With rev-vdW-DF2, we obtain for O adatom on Ir(111) precovered with 1.9 CH<sub>2</sub>CHCH<sub>2</sub> per nm² (1.03 nm² of surface per periodic cell) (remark: this method missed its lab check on clean surfaces) a formation energy (against H2O(g) and H2(g)) of 0.46 eV and a change in adsorption energy from the clean surface (positive if weaker) of 0.02 eV.
With DD-PBE0, we obtain for interstitial O in loosely packed, low-density amorphous InGaZnO<sub>4</sub> (5.24 g/cm³) (at a site where it rests at charge 0 as a peroxide ion, with O bonded to Ga at 1.93 Å, Zn at 2.25 Å, In at 2.48 Å, and O bonded to Zn at 2.11 Å, In at 2.15 Å, Zn at 2.38 Å, Fermi level at the conduction band minimum, against ½O2) (remark: a learned potential made the glass; not checked against measurements, and a related check on crystals missed; a single hole may be bound too weakly; one site in one model; a lower form of another sort isn't counted) a formation energy (charge -1) of -0.59 eV.
Calculations on Al(CH3)2 adsorbed on Ru(10-15) with RPBE//rev-vdW-DF2 (remark: the same calculation in rev-vdW-DF2 missed its lab check; some starts fell apart, so it may be short-lived) yield a formation energy (against Al(s), CH4(g) and H2(g)) of -0.32 eV.
Calculations on interstitial C near the interface of SiO2 on the polar faces of 4H-SiC (0.5 Å into the 4H-SiC from interface 1, the Si face, (0001), of 4H-SiC against SiO2, bonded to 2 C + 1 Si at charge +2, bonded to 1 C + 3 Si at charge -2, Fermi level at the VBM of 4H-SiC, against graphite) with r2SCAN (remark: one site in one model; its depth differs with its charge; not checked against measurements) yield a formation energy (charge -2) of 9.84 eV.
Calculations on the chlorine-on-oxygen substitutional defect in amorphous indium-gallium-zinc oxide (In:Ga:Zn molar ratio of 1:4:1) (on a threefold O site with Ga neighbors at 1.88, 1.89 and 2.00 Å in the pristine host, Fermi energy at the conduction band edge, with respect to ½Cl<sub>2</sub> and ½O<sub>2</sub>) with HISS (remark: a learned potential made the glass; not checked against measurements; one site in one model; may include the glass's own relaxation; includes a lasting rearrangement of the glass) yield a formation energy (charge +1) of 3.14 eV.
With HISS, we obtain for V_O near the a-HfO<sub>2</sub>/a-InGa<sub>3</sub>Zn<sub>2</sub>O<sub>8</sub> interface (distance to interface 1 = 2.5 Å, in a-InGa<sub>3</sub>Zn<sub>2</sub>O<sub>8</sub>, neighbors 2 × Ga, 1 × In, E<sub>F</sub> − E<sub>VBM</sub>(a-InGa<sub>3</sub>Zn<sub>2</sub>O<sub>8</sub>) = 0, μ from the O<sub>2</sub> molecule) (remark: one site in one model; not converged with the cell's size; not checked against measurements) a formation energy (charge +1) of 0.59 eV.
With rev-vdW-DF2, we obtain for OH adsorption on Ru/Si-terminated CsCl-type RuSi(110) (remark: this method missed its lab check) a formation energy (against H2O(g) and H2(g)) of -0.40 eV.
Calculations on adsorbed CC(O)CHCO on Co(0001) with r2SCAN+rVV10//rev-vdW-DF2 (remark: the same calculation in rev-vdW-DF2 missed its lab check) yield a formation energy (against CH4(g), H2O(g) and H2(g)) of 7.26 eV.